Calculated properties

| crystal | space group | system | theory | remark | result |
|---|---|---|---|---|---|
| α-cristobalite SiO2(101) with 4.9 single silanols per nm² | - | band of the rock of CH3 bonded to N (the 3rd highest in wavenumber of 3 such; 2 modes per cell) at the reacting site before the step O-Hf(C5H5)(NMe2)(OH)* + H2O → O-Hf(C5H5)(OH)2* + HNMe2 (earlier: HfCp(NMe2)3 binds at O-H and loses NMe2 as HNMe2, then H2O replaces the grafted group's NMe2 with OH, releasing HNMe2), 1.6 nm² cell | PBEsol | not checked against measurements | out-of-plane IR intensity per cell 0.1 km/mol |
| formation of Mo(N(CH3)2)3(SiH3) and SiH3N(CH3)2 from Mo(N(CH3)2)4 and Si2H6 in the gas phase | - | - | ωB97M-V//ωB97X-D3(BJ) | - | quantum tunnelling correction factor at 100 °C from the Eckart model for the singlet pathway's highest transition state 1; quantum tunnelling correction factor at 200 °C from the Eckart model for the singlet pathway's highest transition state 1; quantum tunnelling correction factor at 300 °C from the Eckart model for the singlet pathway's highest transition state 1; quantum tunnelling correction factor at 400 °C from the Eckart model for the singlet pathway's highest transition state 1 |
| GaN (0001) face bearing NH3 on one in four first-layer Ga atoms and NH2 on all the others, once Br has displaced 1.0 NH2/nm² | - | 1.05 nm² cell | RPBE//r2SCAN+rVV10 | the polar slab has an unscreened field | ΔV_vac relative to the unmodified surface, referenced to the bulk-like potential in the slab interior 0.33 eV |
| amorphous Ga2O3 | - | Ga atom (with a share of the trapped electrons; neighbours O at 1.80, 1.83, 1.85 and 1.88 Å; nearest metal Ga at 2.90 Å; 2.29 Å from the defect) at an O vacancy (charge 0; the missing O was bonded to 4 Ga; nearest metals Ga at 2.0 Å, Ga at 2.1 Å, Ga at 2.3 Å, Ga at 2.3 Å and Ga at 3.1 Å) | r2SCAN ΔSCF | not checked against measurements; a learned potential made the glass | gallium 2p core-level binding energy minus its mean value in the film without defects 0.22 eV |
| amorphous In-Zn mixed oxide with a molar In-to-Zn ratio of 1:2 | - | O atom (bonded to 1 In and 3 Zn; 2.85 Å from the defect) at interstitial H (charge +1; as a hydroxyl; nearest metals Zn at 2.4 Å, Zn at 2.4 Å, Zn at 2.5 Å, Zn at 2.6 Å and In at 2.8 Å) | LAK on r2SCAN geometries | such values missed their lab check; a learned potential made the glass | ¹⁷O NMR quadrupolar coupling parameter C_Q 1.32 MHz |
| bare Ge(100), with buckled dimers (p(2×2)) | - | band of the symmetric C-H stretch of CH3 bonded to N (5 modes per cell) at the reacting site after the step Hf(NMe2)4 → Hf(NMe2)3* + NMe2*, 1.3 nm² cell | PBEsol | another conformer than in r2SCAN+rVV10; the product may have lower forms | average length of the stretching bonds 1.111 angstrom |
| adsorbate-free Ir(111) | - | C atom (bonded to H, 2 C and Co; C-C 1.50 to 1.51 Å, C-Co 2.02 Å) of intact adsorbed CoCp2, coverage 0.98 per nm² | RPBE ΔSCF on r2SCAN+rVV10 geometries | its lab check passed, but had no case like this; partly dissociated, with a bond stretched by over 18%; may be in another magnetic state | C 1s binding energy (referenced to the Fermi level, calibrated to one measured line) 283.43 eV |
| interstitial H in non-crystalline In-Mg oxide of metal ratio In:Mg = 5:1 | - | 145-atom sample no. 1 | HISS | a learned potential made the glass; not checked against measurements | level depth EC − ε(+1/-1) with each charge at its own most stable site (charge -1 limited to the hydride form) -0.86 eV; CTL (+1/-1) depth from the CBM, most stable site at each charge -0.75 eV |
| GaSb (F-43m) with N replacing 3.12% of the Sb atoms (5.5×10²⁰ cm⁻³) | - | periodic array of neutral dopants, at the undoped r2SCAN+rVV10 lattice, no spin-orbit coupling | TASK on r2SCAN geometries | not checked against measurements | doping-induced valence band edge shift (aligned at the host cores) -0.055 eV; band-unfolding weight of the VBM state 91 %; atom-projected weight of N at the valence band edge EV 1.1 % |
| silicon carbide | F-43m, #216 | interstitial Li at the core of the pure-edge Lomer dislocation with Si core atoms, Burgers vector 1/2⟨110⟩, line along ⟨110⟩, glide plane (001), core structure: 5/7 ring, one defect per 12.3 Å of line | r2SCAN | this method missed its lab check in Si; the crystal between the cell's cores is strongly sheared | Eb to the dislocation (q = +1, Eb > 0 attractive) 1.65 eV |
| c-boron nitride | - | complex of carbon substituting for boron and a vacancy on the nitrogen sublattice, charge +1, spin 1/2, about C3v symmetry | DD-PBE0 on HSE06 geometries | - | total net spin on boron atoms 0.32 electrons; total net spin on carbon atoms 0.56 electrons; total net spin on nitrogen atoms 0.13 electrons |
| gas-phase ligand exchange between ReF6 and SiH(CH3)3 to form ReHF5 and SiF(CH3)3 | - | - | ωB97X-D3(BJ) | - | Re–H internuclear separation for the new bond in the first-listed product 1.64 angstrom; Mayer bond order (MBO) of the newly formed Re–H bond in the first product 0.95; Hirshfeld stockholder charge on the first product's rhenium atom 0.83 e; r(Si–F) for the bond formed in the second product 1.62 angstrom; Mayer bond order between the newly bonded Si and F atoms in the second product 1.07; Hirshfeld partial charge q(Si) in the second product 0.45 e |
| individual Fe adatom on the (2×1) reconstruction of Si(100) with all dimer atoms singly H-terminated | - | - | PBEsol | the same calculation in r2SCAN+rVV10 missed its lab check on metal adatoms; the adatom is metastable, as it's lower once it enters or rearranges the surface; it lies within the top layers, so is no ordinary adatom | atomic adsorption energy with respect to the isolated atom (negative means binding) -4.102 eV |
| amorphous In-Zn mixed oxide with a molar In-to-Zn ratio of 2:1 | - | O atom (bonded to 1 In and 3 Zn; 3.69 Å from the defect) at interstitial H (charge -1; as a hydroxyl; nearest metals Zn at 2.2 Å, In at 2.3 Å, In at 2.4 Å, In at 2.6 Å and Zn at 2.7 Å) | r2SCAN | such values missed their lab check; a learned potential made the glass; it may ionize in a larger cell; metals trap two of the electrons, and in HSE06 such forms are almost never as stable as charge +1; includes a lasting rearrangement of the glass | ¹⁷O NMR quadrupolar coupling parameter C_Q -2.50 MHz; quadrupole asymmetry parameter η 0.23 |
| RuAl bicrystal (CsCl structure type) with Al atoms replaced by W at its Σ9 (221)[1-10] symmetric tilt boundary | - | 1.25 solute atoms per nm² | LAK + Landauer transport | the same calculation in r2SCAN missed its lab check on pure metals' clean boundaries; the solute hardly binds there; the solute's site lies off the boundary plane; may not be converged | ΔRA relative to the clean boundary 0.119 fΩ m²; resistance-area product 1.02 fΩ m²; mean reflection coefficient for electrons 58.4 %; Landauer–Büttiker conductance per unit area 0.5725 ×10¹⁵ S/m² |
| dissociation SiHCl3* → SiCl3* + H* on the mixed Ni/Si-terminated NiSi(111) surface precovered with 1.9 dmap per nm² | - | 1.54 nm² cell, dmap: 1-dimethylamino-2-propoxide | RPBE//rev-vdW-DF2 | the layer has a lower arrangement that the search missed; the barrier may be too low, as DFT didn't follow the whole path | energy of the activated complex relative to the reactant in the gas phase 1.36 eV |
| adsorbate-free Ru(0001) | - | band of the symmetric Ru-N stretch of N bonded to C and three Ru (mixed with the motion of the slab's own bonds; one mode per cell) at the reacting site after the step NMe2* → NMe* + CH3* (earlier: NMe2 is adsorbed alone), 1.0 nm² cell | rev-vdW-DF2 | such values missed their lab check in r2SCAN+rVV10; the product may have lower forms | harmonic wavenumber 411 cm^-1 |
| amorphous In-Ga mixed oxide with a molar In-to-Ga ratio of 3:1 | - | O atom (bonded to 3 In and 1 Ga; 3.74 Å from the defect) at an O vacancy holding two H (charge +2; as one H on metal and a hydroxyl; the missing O was bonded to 3 In and 1 Ga; nearest metals Ga at 2.0 Å, In at 2.1 Å, In at 2.2 Å, In at 2.4 Å and In at 3.6 Å) | r2SCAN | not checked against measurements; a learned potential made the glass; without the cell's charged background, about 0.2 eV higher per unit of positive charge; with the core hole its sign may differ | initial-state oxygen 1s core-electron binding energy minus its mean value in the film without defects -0.16 eV; O 1s binding energy shift in the initial-state approximation, relative to the same atom without the defect 0.05 eV |
| an extra Nb atom in amorphous TaN | - | relaxed from the largest voids, mean over sites | r2SCAN | not checked against measurements; a learned potential made the glass; an estimate, as the glass settled further at some sites | dissolution energy relative to bulk Nb 0.32 eV |
| wurtzite GaN with Be on 8.33% of the cation sites and Hf on 8.33% of the cation sites | - | stress-free, one quasi-random Ga40Be4Hf4N48 cell, uniform polarization reversal through the layered hexagonal structure | LDA | the same calculation in r2SCAN+rVV10 missed its lab check; real films switch at far lower fields | intrinsic switching field from the maximum slope of the energy path, forward 29.7 MV/cm; homogeneous-switching coercive field from the path's steepest slope, backward 30.4 MV/cm |
| cubic diamond (carbon) | - | bismuth at a substitutional site, neutral, 1 unpaired electron, 1e20 defects/cm³ | r2SCAN + T-matrix and Boltzmann transport | this method missed its lab check; leaves out scattering by the defect's spin or reorientation | mean phonon scattering rate at 4 THz due solely to defect-induced IFC changes 2.1 ns⁻¹; mean phonon scattering rate at 6 THz due solely to defect-induced IFC changes 17 ns⁻¹; mean phonon scattering rate at 8 THz due solely to defect-induced IFC changes 160 ns⁻¹; mean phonon scattering rate at 12 THz due solely to defect-induced IFC changes 240 ns⁻¹; mean phonon scattering rate at 16 THz due solely to defect-induced IFC changes 140 ns⁻¹; mean phonon scattering rate at 24 THz due solely to defect-induced IFC changes 120 ns⁻¹ |
| B on Si's site with added H near the interface of pseudomorphic Si0.75Ge0.25 on Si(001) | - | 0.7 Å into the Si from interface 1 | HSE06 | one site in one model; not checked against measurements | binding energy (positive if bound) relative to interstitial H 6.8 Å into the Si (Fermi level at the VBM of Si0.75Ge0.25) 0.88 eV; binding energy (positive if bound) relative to interstitial H 6.8 Å into the Si (Fermi level at mid-gap of Si0.75Ge0.25) 0.88 eV; binding energy (positive if bound) relative to interstitial H 6.8 Å into the Si (Fermi level at the CBM of Si0.75Ge0.25) 0.09 eV |
| gaseous SiMeCl | - | name: chloro(methyl)silicon | binary-encounter-Bethe (BEB) theory on G0W0 levels//ωB97X-D3(BJ) | not checked against measurements | E(σ_max) for electron-impact ionization 64 eV |
| the gas-phase dissociative electron attachment e⁻ + SbCl2(NEt2) → SbCl(NEt2) + Cl⁻ | - | - | CCSD(T)//ωB97X-D3(BJ) | not checked against measurements | thermochemical threshold at 0 K -0.03 eV |
| reaction Al(acac)* → Al* + acac* on Al/Cu-terminated θ-CuAl2(101) | - | acac: acetylacetonate | harmonic transition-state theory on RPBE//rev-vdW-DF2 | DFT didn't follow the whole path | log10(kf/s⁻¹) at 200 °C 7.6; log10(kf/s⁻¹) at 300 °C 8.8; log10(kf/s⁻¹) at 400 °C 9.6; log10(k_rev/s⁻¹) at 300 °C, per site at unit coverages 6.5 |
| wz-ZnS with a cation-site Cd concentration of 33.3% | - | stress-free, one quasi-random Zn32Cd16S48 cell, lowest unconstrained path found for polarization reversal in 48 formula units | r2SCAN+rVV10 | - | VTS per cation 43.25 Å^3; c/a ratio in the transition-state geometry 1.636; calculated band-gap energy (at the transition state) 2.26 eV |
| aminated monoclinic HfO2(001), with 3.8 bridging NH2 and 3.8 bridging OH per nm², then modified (NH2 replaced by Br: 0.9 per nm²) | - | recoil ejection of Br from the surface, kick along the outward normal to the Br atom, which has 1 Br-Hf bond to the surface and lies 0.19 Å below the highest atom, 1.06 nm² cell at 0 K, one trajectory after a recoil of 5.912 eV | r2SCAN molecular dynamics | - | E_kin,⊥ of the Br atom at 14.8 fs 5.47 eV; E_kin,⊥ of the Br atom at 28.3 fs 4.88 eV; E_kin,⊥ of the Br atom at 43.3 fs 4.35 eV; E_kin,⊥ of the Br atom at 58.3 fs 3.92 eV; E_kin,⊥ of the Br atom at 76.3 fs 3.50 eV; E_kin,⊥ of the Br atom at 92.8 fs 3.19 eV |
| Si dangling bond (Ge, O, Si back bonds) near the interface in HfO2/SiO2/Si0.5Ge0.5(001) strained to match Si | - | 0.4 Å into the Si0.5Ge0.5 from interface 4, the lower (001) face of Si0.5Ge0.5 against SiO2, total charge 0, reaction: Si-H + H2O → Si-OH + H2 | RPBE | one path at one site in one model; not checked against measurements | relative energy of the initial configuration (zero: neutral passivated defect alone + gaseous H2O) -0.68 eV; energy of the transition state with respect to a lone neutral passivated site and a free H2O molecule 1.55 eV |
| aqueous etch step in which H3PO4 breaks the Si-O bond of the Sn-silicate cluster Si(OH)3-OSn(OH)3 | - | 3 further explicit waters, etchant at 1 mol/L, associative path | LC-ωPBE-D3(BJ)/SMD//B3LYP-D4 | this method missed its lab check; includes the metal's uptake of water; the metal may hold too few waters; forms with a further bridge, which can be much lower, were left out | reactant-complex free energy at 25 °C, referenced to the free reactants -46.5 kJ mol⁻¹; G(first intermediate, adduct) − G(separated reactants) at 25 °C -18.4 kJ mol⁻¹; Gibbs energy of the third reaction intermediate (adduct) minus the summed Gibbs energies of the individual reactants at 25 °C -5.5 kJ mol⁻¹ |
| amorphous Ga-Zn mixed oxide with a molar Ga-to-Zn ratio of 2:1 | - | O atom (bonded to 2 Ga and 1 Zn; 3.93 Å from the defect) at interstitial H (charge -1; as a hydroxyl; nearest metals Ga at 2.2 Å, Ga at 2.2 Å, Zn at 2.4 Å, Ga at 2.9 Å and Ga at 3.1 Å) | LAK on r2SCAN geometries | such values missed their lab check; a learned potential made the glass; metals trap two of the electrons | ¹⁷O NMR quadrupolar coupling parameter C_Q 5.53 MHz |
| rock-salt magnesium oxide | - | complex of scandium substituting for magnesium and scandium substituting for magnesium, in its lowest form at each charge | r2SCAN | the pair may not be bound; not checked against measurements | (+/2+) thermodynamic transition level above the valence band edge 4.24 eV; shift per unit pressure of the (+2/+1) defect level measured from the valence band edge, ET − EV -6 meV/GPa; pressure coefficient of EC − ε(+2/+1) 68 meV/GPa |
| MoN | Pnma | Br trapped at a vacancy of Mo, Br next to 5 Mo and 6 N, host N displaced off the lattice sites, including the vacancy's formation, Br taken from Br2 gas, removed Mo referred to the pure element | RPBE on rescaled r2SCAN geometries | not checked against measurements; the defect's cell may have distorted, which slightly raises its energy; the small cell strains the trapped impurity, raising its energy | dissolution energy neglecting zero-point vibrations 6.38 eV; dissolution energy with r2SCAN zero-point correction 6.41 eV |